| Crystal | Symmetry | Case | Method | Remark | Result |
|---|---|---|---|---|---|
| Co1 Ga4 Ir2 Y1 | R$\bar{3}$m, #166 | Ir-193 Mossbauer data | r2SCAN meta-GGA | - | Ir isomer shift relative to Ir metal -0.04 mm/s |
| Au1 Br6 I2 Rb1 | P$\bar{1}$, #2 | - | r2SCAN+rVV10 | - | mean net atomic charge of Rb from Bader analysis 0.86 e; mean net atomic charge of Au from Bader analysis 0.54 e; mean net atomic charge of I from Bader analysis 0.19 e; mean net atomic charge of Br from Bader analysis -0.30 e |
| As4 Hf2 Ni1 Pd3 Zr1 | Pm, #6 | - | r2SCAN meta-GGA | - | number of 4d electrons per palladium atom in filled states 9.2; Pd 4d-band center vs. E$_F$ (occupied states) -3.93 eV; number of 4s electrons per arsenic atom in filled states 1.5; As 4s-band center vs. E$_F$ (occupied states) -12.16 eV; number of 4p electrons per arsenic atom in filled states 3.7; As 4p-band center vs. E$_F$ (occupied states) -4.29 eV |
| Sc2 Zn1 Zr1 | Imm2, #44 | - | r2SCAN meta-GGA | - | Sc 3d partial density of states at the Fermi level per eV per Sc atom 0.92; Zr 4d partial density of states at the Fermi level per eV per Zr atom 1.34; Zn 3d partial density of states at the Fermi level per eV per Zn atom 0.020 |
| Ni9Al3C | P4/mmm | - | r2SCAN meta-GGA | - | Ni 3d partial density of states at the Fermi level per eV per Ni atom 0.66; Al 3p partial density of states at the Fermi level per eV per Al atom 0.17; C 2p partial density of states at the Fermi level per eV per C atom 0.47 |
| Li4 S8 Tm3 Y1 | R$\bar{3}$m, #166 | - | r2SCAN shifted to the HSE06 gap | 4f levels left out | direct absorption edge (α = 1 μm⁻¹) 3.99 eV; theoretical absorption onset relative to the band gap 1.05 eV; direct absorption edge (α = 10 μm⁻¹) 4.05 eV; α$_{dir}$(589 nm) 0.00 per μm; ideal PCE at 0.5 μm absorber thickness (direct transitions only) 0.1 % |
| Pb1 S1 | P6$_3$/m, #176 | - | r2SCAN+rVV10 | - | Pb-site V$_{zz}$ -22.2 ×10²¹ V/m²; EFG asymmetry parameter η at the Pb site 0.19; S-site V$_{zz}$ 5.59 ×10²¹ V/m²; EFG asymmetry parameter η at the S site 0.79; magnitude of the S quadrupole coupling constant 9.38 MHz; highest pure quadrupole resonance frequency of sulfur 5.16 MHz |
| Sc2 Se6 Tl3 Y1 | C2/m, #12 | - | r2SCAN meta-GGA | - | r2SCAN band gap without spin-orbit coupling 1.02 eV |
| ordered Sc$_3$PTe$_{1.5}$Se$_{0.5}$ | C2/m, #12 | - | HSE06 hybrid DFT | - | theoretical band gap including spin-orbit coupling 0.00 eV |
| Bi2 Br8 Cu1 Rb1 | P$\bar{1}$, #2 | - | r2SCAN+rVV10 | - | mean Bader basin volume V$_{Bader}$ of Rb 28.4 Å3; mean Bader basin volume V$_{Bader}$ of Bi 22.9 Å3; mean Bader basin volume V$_{Bader}$ of Cu 20.6 Å3; mean Bader basin volume V$_{Bader}$ of Br 38.9 Å3 |
| As1 Ba1 Bi1 Cu1 | P4/nmm, #129 | - | r2SCAN+rVV10 | - | Ba-site V$_{zz}$ -0.87 ×10²¹ V/m²; EFG asymmetry parameter η at the Ba site 0.00; magnitude of the Ba quadrupole coupling constant 4.97 MHz; highest pure quadrupole resonance frequency of barium 2.49 MHz; Cu-site V$_{zz}$ -0.21 ×10²¹ V/m²; EFG asymmetry parameter η at the Cu site 0.00 |
| PdCu6 | R-3m | - | r2SCAN meta-GGA | - | CIE 1976 lightness 85; color coordinate a* 0.00; b* coordinate in CIELAB colour space 5; C*$_{ab}$ 5 |